First-principles data

r²SCAN gives rhombohedral UCaO₄ [R3̄m] an occupation n_6d per U atom of 1.6, a U 6d-band center vs. VBM (occupied states) of -3.27 eV, an occupation n_5f per U atom of 2.5, a U 5f-band center vs. VBM (occupied states) of -1.47 eV, an occupation n_2p per O atom of 4.7 and an O 2p-band center vs. VBM (occupied states) of -1.89 eV.
r2SCAN+rVV10 gives triclinic C₁₁H₈Cl₂CuN₂O [P1̄] an occupation n_2p per N atom of 3.6, a N 2p-band center vs. VBM (occupied states) of -5.48 eV, an occupation n_1s per H atom of 0.7, a H 1s-band center vs. VBM (occupied states) of -6.42 eV, an occupation n_3d per Cu atom of 9.3 and a Cu 3d-band center vs. VBM (occupied states) of -2.14 eV.
r2SCAN+U gives orthorhombic CrLi₄O₄ [Cmcm] an occupation n_3d per Cr atom of 4.0, a Cr 3d-band center vs. VBM (occupied states) of -3.86 eV, an occupation n_2p per O atom of 5.2 and an O 2p-band center vs. VBM (occupied states) of -3.76 eV.
r²SCAN gives tetragonal Ir₁₅Fe₄Mn [P4/mmm] an occupation n_3d per Mn atom of 5.6, an occupied Mn 3d band center relative to the Fermi level of -2.87 eV, an occupation n_3d per Fe atom of 6.5, an occupied Fe 3d band center relative to the Fermi level of -3.57 eV, an occupation n_5d per Ir atom of 7.9 and an occupied Ir 5d band center relative to the Fermi level of -3.51 eV.
r²SCAN predicts that tetragonal Zn₂Rh₄FeGe [P4/mmm] has an occupation n_4s per Ge atom of 1.4, an occupied Ge 4s band center relative to the Fermi level of -10.01 eV, an occupation n_4p per Ge atom of 2.9 and an occupied Ge 4p band center relative to the Fermi level of -4.85 eV.
r²SCAN gives Ca6Ni2Cu [Immm] an occupation n_3d per Ni atom of 9.2, an occupied Ni 3d band center relative to the Fermi level of -1.48 eV, an occupation n_3d per Cu atom of 9.9 and an occupied Cu 3d band center relative to the Fermi level of -2.54 eV.
r²SCAN predicts that tetragonal ZnPd₁₅Fe₄ [P4/mmm] has an occupation n_3d per Fe atom of 6.3, an occupied Fe 3d band center relative to the Fermi level of -4.05 eV, an occupation n_4d per Pd atom of 9.3, an occupied Pd 4d band center relative to the Fermi level of -2.90 eV, an occupation n_3d per Zn atom of 10 and an occupied Zn 3d band center relative to the Fermi level of -6.98 eV.
r²SCAN predicts that rhombohedral Li₇N₂Cl [R3̄m] has an occupation n_2p per N atom of 4.9, a N 2p-band center vs. VBM (occupied states) of -1.09 eV, an occupation n_3p per Cl atom of 5.7 and a Cl 3p-band center vs. VBM (occupied states) of -5.50 eV.
r²SCAN predicts that tetragonal MnWNb₂ [P4/mmm] has an occupation n_4d per Nb atom of 4.3, an occupied Nb 4d band center relative to the Fermi level of -2.41 eV, an occupation n_5d per W atom of 5.0, an occupied W 5d band center relative to the Fermi level of -2.34 eV, an occupation n_3d per Mn atom of 5.7 and an occupied Mn 3d band center relative to the Fermi level of -2.42 eV.
r²SCAN predicts that Mg2Ga4Ge [I4/mmm] has an occupation n_4s per Ga atom of 1.2, an occupied Ga 4s band center relative to the Fermi level of -6.62 eV, an occupation n_4p per Ga atom of 2.4, an occupied Ga 4p band center relative to the Fermi level of -3.62 eV, an occupation n_4s per Ge atom of 1.5 and an occupied Ge 4s band center relative to the Fermi level of -8.52 eV.
r²SCAN gives orthorhombic KBe₂B₃O₇ [Pmn2₁] an occupation n_3p per K atom of 6.0, a K 3p-band center vs. VBM (occupied states) of -11.18 eV, an occupation n_2p per B atom of 1.1, a B 2p-band center vs. VBM (occupied states) of -4.58 eV, an occupation n_2p per O atom of 5.0 and an O 2p-band center vs. VBM (occupied states) of -2.87 eV.
r2SCAN+rVV10 gives orthorhombic C₆H₉IO₄ [P2₁2₁2₁] an occupation n_5p per I atom of 5.0 and an I 5p-band center vs. VBM (occupied states) of -0.92 eV.
r²SCAN predicts that Hf2AlBi3 [P-4m2] has an occupation n_5d per Hf atom of 3.1, an occupied Hf 5d band center relative to the Fermi level of -1.97 eV, an occupation n_3p per Al atom of 2.1, an occupation n_6s per Bi atom of 1.6, an occupied Bi 6s band center relative to the Fermi level of -11.16 eV and an occupation n_6p per Bi atom of 3.4.
r²SCAN gives monoclinic BaBiO₅N [Cm] an occupation n_5p per Ba atom of 5.9, a Ba 5p-band center vs. VBM (occupied states) of -10.86 eV, an occupation n_6s per Bi atom of 1.6, a Bi 6s-band center vs. VBM (occupied states) of -8.22 eV, an occupation n_6p per Bi atom of 1.5 and a Bi 6p-band center vs. VBM (occupied states) of -2.86 eV.
r2SCAN+rVV10 predicts that triclinic C₈H₂₁Cl₂NOPdS₂ [P1̄] has an occupation n_3p per Cl atom of 5.6 and a Cl 3p-band center vs. VBM (occupied states) of -1.04 eV.
r²SCAN gives orthorhombic In₂ZnBa₃ [Cmmm] an occupation n_5p per Ba atom of 6.0, an occupied Ba 5p band center relative to the Fermi level of -14.13 eV, an occupation n_3d per Zn atom of 10, an occupied Zn 3d band center relative to the Fermi level of -7.34 eV, an occupation n_5s per In atom of 1.7 and an occupied In 5s band center relative to the Fermi level of -5.01 eV.